[RPBE-D3//r2SCAN+rVV10] O3 adsorbed on α-cristobalite SiO2(101) with 4.9 Si-H per nm², coverage 0.61 per nm², reacted: split into OH (with H from the surface, on Si) and O2H (with H from the surface, on Si), 1 O-O bond opened (remark: not checked against measurements; other products may be lower): reactive adsorption energy from the gas (negative if exothermic) = -6.75 eV
[RPBE-D3//r2SCAN+rVV10] F2 on hydroxylated wurtzite ZnO (10-10) with 3.0 on-top OH, 3.0 bridging OH and 3.0 co-adsorbed H2O molecules per nm², coverage 0.75 per nm², reacted: split into OHF (with OH from the surface, unbound) and F (on Zn), 1 F-F bond opened (remark: not checked against measurements; other products may be lower): reactive adsorption energy from the gas (negative if exothermic) = -1.95 eV
[r2SCAN+rVV10] XeF2 on the clean bixbyite In2O3(111) surface, coverage 0.56 per nm², reacted: split into XeF (on O) and F (on In), 1 Xe-F bond opened (remark: not checked against measurements; other products may be lower): reactive adsorption energy from the gas (negative if exothermic) = -2.16 eV
[r2SCAN+rVV10] SiH3(NMe2) adsorbed on Ge(100)-(2×1), with one SH and one H on each dimer, and every SH on the same side of the row, coverage 0.78 per nm², reacted: SiC2H10N (with H from the surface, unbound) (remark: not checked against measurements; other products may be lower): reactive adsorption energy from the gas (negative if exothermic) = -0.54 eV
[rev-vdW-DF2] diethylzinc (DEZ) adsorbed on a bare Nb(110) slab, coverage 0.81 per nm², reacted: split into ZnC2H5 (on Nb) and C2H5 (on Nb), 1 Zn-C bond opened (remark: the same calculation in r2SCAN+rVV10 missed its lab check; other products may be lower): reactive adsorption energy from the gas (negative if exothermic) = -2.47 eV
[RPBE-D3//r2SCAN+rVV10] Hf(NMe2)4 adsorbed on bare rutile GeO2(110), coverage 0.93 per nm², reacted: split into HfC6H18N3 (on Ge and O) and C2H6N (on Ge), 1 Hf-N bond opened (remark: not checked against measurements; depends on the slab's thickness; other products may be lower): reactive adsorption energy from the gas (negative if exothermic) = -3.60 eV
[HSE06-D3//r2SCAN+rVV10] tBuOH adsorbed on bare monoclinic ZrO2(-111), coverage 0.75 per nm², reacted: split into C4H9O (on Zr) and H (on O), 1 O-H bond opened (remark: other products may be lower): reactive adsorption energy from the gas (negative if exothermic) = -1.77 eV
[ωB97M-V//r2SCAN+rVV10] O3 on GaN(10-10) with full NH2 coverage of the top Ga atoms and full H coverage of the top N atoms (one per atom), coverage 1.01 per nm², reacted: split into NOH2 (with NH2 from the surface, unbound) and O2 (on Ga), 1 O-O bond opened (remark: not checked against measurements; other products may be lower): reactive adsorption energy from the gas (negative if exothermic) = -1.43 eV
[HSE06-D3//r2SCAN+rVV10] CF2 on clean α-Al2O3(1-102), coverage 0.82 per nm², reacted: split into CF (on Al and O) and F (on Al), 1 C-F bond opened (remark: not checked against measurements; other products may be lower): reactive adsorption energy from the gas (negative if exothermic) = -3.62 eV
[rev-vdW-DF2] H2 on clean Pd(111), coverage 0.95 per nm², reacted: split into 2 × H (on Pd), 1 H-H bond opened (remark: the same calculation in r2SCAN+rVV10 missed its lab check; other products may be lower): reactive adsorption energy from the gas (negative if exothermic) = -1.14 eV
[rev-vdW-DF2] MoO2Cl2 adsorbed on bare Ru(10-10), coverage 1.09 per nm², reacted: split into MoO2Cl (on Ru) and Cl (on Ru), 1 Mo-Cl bond opened (remark: the same calculation in r2SCAN+rVV10 missed its lab check; other products may be lower): reactive adsorption energy from the gas (negative if exothermic) = -4.55 eV
[r2SCAN+rVV10] SiH2(NHtBu)2 adsorbed on W(110), with half a layer of O in threefold hollows (2×1), coverage 0.59 per nm², reacted: split into SiC8H21N2 (on O) and H (on W), 1 Si-H bond opened (remark: not checked against measurements; other products may be lower): reactive adsorption energy from the gas (negative if exothermic) = -2.24 eV
[RPBE-D3//r2SCAN+rVV10] B2H6 adsorbed on bare Cu2O(111), coverage 0.81 per nm², reacted: 1 of its B on 1 Cu, 1 of its B on 1 O, 2 of its H on 1 Cu, rearranged, and in the adsorbate 1 B-H bond opened (remark: not checked against measurements; other products may be lower): reactive adsorption energy from the gas (negative if exothermic) = -1.48 eV
[rev-vdW-DF2] SiHCl3 on clean Al(111), coverage 0.91 per nm², reacted: split into SiHCl2 (on Al) and Cl (on Al), 1 Si-Cl bond opened (remark: the same calculation in r2SCAN+rVV10 missed its lab check; other products may be lower): reactive adsorption energy from the gas (negative if exothermic) = -1.09 eV
[ωB97M-V//r2SCAN+rVV10] CF2 adsorbed on AlN(10-10), with one F on each top Al and one H on each top N, coverage 1.08 per nm², reacted: CF3 (with F from the surface, on Al) (remark: not checked against measurements; other products may be lower): reactive adsorption energy from the gas (negative if exothermic) = -0.32 eV
[ωB97M-V//r2SCAN+rVV10] OH adsorbate on β-phase Si3N4(0001) with 6.0 Si-H and 6.0 NH nm⁻², coverage 0.67 per nm², reacted: its O on 1 Si, H came loose from the slab, and in the surface 1 Si-H bond opened (remark: not checked against measurements; other products may be lower): reactive adsorption energy from the gas (negative if exothermic) = -1.67 eV
[HSE06-D3//r2SCAN+rVV10] HfCp(NMe2)3 adsorbed on hydroxylated monoclinic HfO2(001), with 7.6 bridging OH per nm², coverage 0.95 per nm², reacted: HfC11H24N3 (with H from the surface, on Hf and O) (remark: not checked against measurements; other products may be lower): reactive adsorption energy from the gas (negative if exothermic) = -1.92 eV
[vdW-DF2] hexafluorobutadiene adsorbed on bare θ-TaN(0001), ending in Ta, coverage 1.12 per nm², reacted: split into C4F3 (on Ta) and 3 × F (on Ta), 3 C-F bonds opened (remark: the same calculation in r2SCAN+rVV10 missed its lab check; the surface is metastable, as it has a lower form; other products may be lower): reactive adsorption energy from the gas (negative if exothermic) = -12.23 eV
[RPBE-D3//r2SCAN+rVV10] XeF2 at the clean hexagonal La2O3(0001) surface, coverage 0.83 per nm², reacted: split into Xe (on La) and 2 × F (on La), 2 Xe-F bonds opened (remark: not checked against measurements; other products may be lower): reactive adsorption energy from the gas (negative if exothermic) = -3.79 eV
[HSE06-D3//r2SCAN+rVV10] MoCl5 adsorbed on bare rutile TiO2(110), coverage 0.87 per nm², reacted: split into MoCl3 (on O and Ti) and 2 × Cl (on Ti), 2 Mo-Cl bonds opened (remark: not checked against measurements; depends on the slab's thickness; other products may be lower): reactive adsorption energy from the gas (negative if exothermic) = -3.40 eV
[vdW-DF2] O2 adsorbed on bare Cu(110), coverage 0.93 per nm², reacted: split into 2 × O (on Cu), 1 O-O bond opened (remark: the same calculation in r2SCAN+rVV10 missed its lab check; other products may be lower): reactive adsorption energy from the gas (negative if exothermic) = -3.72 eV
[RPBE-D3//r2SCAN+rVV10] CF2 adsorbed on Br-terminated Si(100)-(2×1) with one Br per dimer atom, coverage 0.85 per nm², reacted: its C on 2 Si, inserted into a surface bond, and in the surface 1 Si-Si bond opened (remark: not checked against measurements; other products may be lower): reactive adsorption energy from the gas (negative if exothermic) = -1.02 eV
[ωB97M-V//r2SCAN+rVV10] enol-form hfacH on a clean MgO(100) surface, coverage 0.71 per nm², reacted: split into C5HO2F6 (on Mg) and H (on O), 1 O-H bond opened (remark: not checked against measurements; other products may be lower): reactive adsorption energy from the gas (negative if exothermic) = -2.17 eV
[rev-vdW-DF2//r2SCAN+rVV10] SiH2(NHtBu)2 adsorbed on hydroxylated rutile SnO2(110), with 4.7 terminal OH and 4.7 bridging OH per nm², coverage 0.58 per nm², reacted: its Si on 1 O, rearranged, and in the adsorbate 1 Si-H bond opened and 1 N-H bond formed, and in the surface 1 O-H bond opened and 1 O-H bond formed (remark: not checked against measurements; electrons probably enter the slab's conduction band, so it's sensitive to the cell and method; depends on the slab's thickness; other products may be lower): reactive adsorption energy from the gas (negative if exothermic) = -2.65 eV